First-principles data

Within HISS, K3Ta2BiO9 (space group P-3m1) (remark: doubtful) is found to have a direction-averaged hole mass m_h (harmonic mean) of 1.284 m_0.
Within MACE-MPA-0 (machine-learned potential), cubic Cu₃Pt (space group Pm3̄m) is found to have an ω_max(Γ) of the simulation cell of 228.4 1/cm.